DFT results

crystal; space group; method; remark; result
Gd2CuS2Te2O14; P-1; DD-RSH-CAM; doubtful; computed widest gap near the Fermi level 6.931 eV
Sr5Se4Te; I4/m; r2SCAN; -; "computed widest gap near the Fermi level 2.529 eV; computed gap between filled and empty levels 2.529 eV"